crystal  system  theory  d(S–Ga) at the defect (64-atom host supercell, 1 k-point) [Å]
CuAu-type In0.5Ga0.5As  S substitutional on As paired with a Zn substitutional on Ga, In and Ga in alternate (001) planes (the real alloy is mostly random), charge 0, Cs symmetry  PBEsol at r2SCAN's lattice  2.462